Computed values

Within DFT-PBE, a phosphorus-for-germanium substitution (site 2 of 3) in SiGe (space group #164) (1 in 24) (remark: doubtful: the moment doesn't fit the electron count, so bands are partly filled on this k-mesh) is found to have a net spin moment of the cell of 0.768 μB and a largest spin moment on one atom of 0.028 μB.
Within DFT-PBEsol, a neutral Nb-on-Li antisite (site 1 of 2) in Li2TaNbO6 (space group R3) (40-atom cell) (remark: doubtful: the moment doesn't fit the electron count, so bands are partly filled on this k-mesh) is found to have a net spin moment of the cell of 1.647 μB and a largest spin moment on one atom of 0.568 μB.
Within DFT-PBE, a neutral aluminum vacancy in cubic AlAs (54-atom cell) (remark: doubtful: the moment doesn't fit the electron count, so bands are partly filled on this k-mesh) is found to have a net spin moment of the cell of 1.25 μB and a largest spin moment on one atom of 0.110 μB.
A gallium-for-cobalt substitution in Ni₃CoO₄ (space group #65) (1 in 4) was studied in HSE03, where its net spin moment of the cell equals 32.07 μB and its largest spin moment on one atom equals 2.619 μB.
A neutral silicon vacancy in SiGe₂N₄ (space group #11) (28-atom cell) was studied in DFT-PBE (remark: doubtful), where its net spin moment of the cell equals 4 μB.
Within DFT-PBEsol, a selenium-for-chlorine substitution (site 2 of 4) in FeKCl₄ (space group #14) (1 in 16) is found to have a net spin moment of the cell of 19 μB and a largest spin moment on one atom of 3.724 μB.
A neutral sulfur-on-gallium antisite defect in β-GaS (32-atom cell) was studied in PBE+D3, where its net spin moment of the cell equals 1 μB and its largest spin moment on one atom equals 0.279 μB.
A gallium-for-silicon substitution in Zr₃SiO₈ (space group #215) (1 in 4) was studied in DFT (r2SCAN), where its net spin moment of the cell equals 1 μB and its largest spin moment on one atom equals 0.047 μB.
A neutral fluorine vacancy (site 3 of 3) in FeMg₃F₈ (space group #65) (24-atom cell) was studied in DFT-PBEsol, where its net spin moment of the cell equals 7 μB and its largest spin moment on one atom equals 3.566 μB.
A lead-for-indium substitution in AlGaIn₂O₆ (space group #187) (1 in 6) was studied in DFT (r2SCAN), where its net spin moment of the cell equals 0.960 μB and its largest spin moment on one atom equals 0.254 μB.
An iodine-for-sulfur substitution in Co₂MgS₄ (space group #227) (1 in 16) was studied in rSCAN (remark: doubtful), where its net spin moment of the cell equals 0.998 μB.
Within WC, F substituting for O (site 5 of 5) in SiO2 (space group C2) (1 in 24) is found to have a net spin moment of the cell of 1 μB and a largest spin moment on one atom of 0.286 μB.
Within BLYP, a sulfur-for-bromine substitution (4-fold site) in AgCsBr₂ (space group #11) (1 in 16) is found to have a net spin moment of the cell of 0.979 μB and a largest spin moment on one atom of 0.217 μB.
Sb substituting for Te in Ga2TeSe (space group P-6m2) (1 in 8) was studied in PBE+D3(BJ) (remark: doubtful), where its net spin moment of the cell equals 0.298 μB and its largest spin moment on one atom equals 0.018 μB.
A cadmium-for-aluminum substitution (4-fold site) in sillimanite (Al₂SiO₅) (space group #62) (1 in 8) was studied in DFT-PBEsol, where its net spin moment of the cell equals 0.999 μB and its largest spin moment on one atom equals 0.173 μB.
N substituting for O (site 2 of 2) in BaZrO3 (space group Cmmm) (under +0.8% of biaxial strain in the (110) plane, 4.17% N) was studied in DFT-PBE, where its net spin moment of the cell equals 0.999 μB and its largest spin moment on one atom equals 0.467 μB.
A phosphorus substitutional in a sheet of C (1 in 32) was studied in PBE+D3(BJ), where its net spin moment of the cell equals 0.996 μB and its largest spin moment on one atom equals 0.052 μB.
Within DFT-PBEsol, Ta substituting for Mo in wulfenite (PbMoO4) (space group I41/a) (1 in 4) (remark: doubtful: the moment doesn't fit the electron count, so bands are partly filled on this k-mesh) is found to have a net spin moment of the cell of 0.552 μB and a largest spin moment on one atom of 0.046 μB.
A zinc-for-boron substitution in w-BN (space group #186) (1 in 24) was studied in DFT (r2SCAN) (remark: doubtful: the moment doesn't fit the electron count, so bands are partly filled on this k-mesh), where its net spin moment of the cell equals 0.778 μB and its largest spin moment on one atom equals 0.075 μB.
Within DFT-PBEsol, In substituting for Zn (next to 4 S) in MgZn3S3Se (space group R3m) (1 in 12) (remark: doubtful: the moment doesn't fit the electron count, so bands are partly filled on this k-mesh) is found to have a net spin moment of the cell of 0.684 μB and a largest spin moment on one atom of 0.161 μB.
Within DFT-PBE, a neutral vacancy in diamond cubic Si (32-atom cell) (remark: doubtful: the moment doesn't fit the electron count, so bands are partly filled on this k-mesh) is found to have a net spin moment of the cell of 0.667 μB and a largest spin moment on one atom of 0.091 μB.
Within DFT-PBE, a neutral Ga vacancy (site 1 of 4) in Ga4Al4P5As3 (space group P1) (32-atom cell) (remark: doubtful: the moment doesn't fit the electron count, so bands are partly filled on this k-mesh) is found to have a net spin moment of the cell of 0.674 μB and a largest spin moment on one atom of 0.151 μB.
A neutral barium vacancy in SnTiBa₂O₆ (space group #225) (30-atom cell) was studied in DFT (r2SCAN) (remark: doubtful), where its net spin moment of the cell equals 2 μB.
A phosphorus-for-oxygen substitution in tetragonal GeO₂ (1 in 16) was studied in DFT (LDA), where its net spin moment of the cell equals 0.969 μB and its largest spin moment on one atom equals 0.370 μB.
A neutral O vacancy (next to 1 Hf and 1 Ti) in Ba3HfTi2O9 (space group Cmm2) (30-atom cell) was studied in DFT-PBEsol (remark: doubtful: the moment doesn't fit the electron count, so bands are partly filled on this k-mesh), where its net spin moment of the cell equals 1.054 μB and its largest spin moment on one atom equals 0.099 μB.
Within DFT (LDA), a phosphorus-for-tellurium substitution in BiKTe₂ (space group #166) (under -0.8% of biaxial strain in the (0001) plane, 1 in 14) (remark: doubtful) is found to have a net spin moment of the cell of 0.447 μB and a largest spin moment on one atom of 0.025 μB.
A gallium-for-silicon substitution in MnSiN₂ (space group #33) (1 in 8) was studied in DFT-PBE (remark: doubtful), where its net spin moment of the cell equals 0.051 μB and its largest spin moment on one atom equals 3.932 μB.
Within DFT (r2SCAN), a neutral platinum vacancy in PtK₂Br₄ (space group #123) (under +2.4% of biaxial strain in the (001) plane (on the ordered crystal's own axes), 28-atom cell) (remark: doubtful: the moment doesn't fit the electron count, so bands are partly filled on this k-mesh) is found to have a net spin moment of the cell of 0.679 μB and a largest spin moment on one atom of 0.114 μB.
Within PBE+D3(BJ), an indium-for-tin substitution in ilmenite SnZnO₃ (1 in 8) is found to have a net spin moment of the cell of 0.993 μB and a largest spin moment on one atom of 0.087 μB.
C substituting for N in wurtzite AlN (space group P63mc) (under +0.75% of biaxial strain in the (0001) plane, 1 in 18) was studied in PBE+D4 (remark: doubtful), where its net spin moment of the cell equals 1 μB.
A silver-for-cadmium substitution in cubic perovskite CdCsF₃ (space group #221) (1 in 7) was studied in DFT-PBEsol, where its net spin moment of the cell equals 1 μB and its largest spin moment on one atom equals 0.488 μB.
Within PBEsol+D3(BJ), a lead-for-aluminum substitution (site 3 of 5) in Al₅P₂As₃ (space group #160) (1 in 15) (remark: doubtful) is found to have a net spin moment of the cell of 0.000 μB and a largest spin moment on one atom of 0.000 μB.